Formula & Symmetry & Case & Method & Remark & Surface energy [J/m2] \\
\hline
Ca2LaNi & P4mm & (110) surface, 5.0 Å film & MACE-MPA-0 (machine-learned potential) & - & 0.4 \\
YLuO3 & #148 & (10-11) slab, t_film = 9.3 Å & MACE-MPA-0 (machine-learned potential) & - & 1.6 \\
W2MoGe3Si3 & I4mm & (110) surface, 6.9 Å film & HSE06 & doubtful: it includes the strain energy of another functional's geometry & 2.3 \\
YNiCu & Pmma & (110) surface, 9.4 Å film & PBEsol & - & 1.4 \\
Sr2Cu & #139 & (110) slab, t_film = 8.0 Å & rev-vdW-DF2 & doubtful: it includes the strain energy of another functional's geometry & 0.5 \\
MgZnSSe & #186 & (10-10) slab, t_film = 10.4 Å & PBEsol & - & 0.6 \\
Ga3NPAs & #44 & (010) slab, t_film = 3.7 Å & AM05 & doubtful: it includes the strain energy of another functional's geometry & 0.5 \\
KRh2P2 & #139 & (100) slab, t_film = 3.9 Å & MS-B86bl & doubtful: it includes the strain energy of another functional's geometry & 1.0 \\